Within r2SCAN+rVV10, averaged at 300 K, Ag2F6Sn (P-31m) is found to have a mean hole effective mass mh* of 5.19 m_e.

Cu2MoO8W (P-1) was studied in PBEsol, where its mass density equals 6.69 g/cc.

Within HSE06, Ba2GaHoSe5 (Cmc2_1) (remark: 4f moments left out) is found to have a net magnetization of 0.00 μB/atom.

Within r2SCAN+U, AuBCu5Ge5O18 (P1) is found to have a max. atomic moment of 0.70 μ_B, a magnetization of 0.00 T and an energy advantage of parallel spin alignment over the best alternative arrangement of -23 meV per magnetic atom.